Computed values

MgCdZn2Te4 (space group No. 156), (11-20)-oriented surface, 6.6 Å film by hybrid DFT (HSE06) => electron affinity χ 3.10 eV
SrPtZn (space group No. 189), (10-10)-oriented surface, 6.3 Å film by r2SCAN+SOC => vacuum work function 2.47 eV
gallium oxide (Ga2O3) (space group No. 160), Si-on-Ga substitution (5-fold site), 1 in 14 by DFT (LDA) (remark: doubtful: it includes the strain energy of another functional's geometry) => ΔE_sub -1.28 eV
Ca2MgSi2O7 (space group P-421m), Cu substituting for Mg, 1 in 4 by hybrid DFT (HSE06) => a-axis lattice constant 7.862 Å, lattice parameter c 4.990 Å, ⟨d_NN⟩ (dopant site, 4-fold coordination) 1.908 Å, change in average atomic volume 0.384 %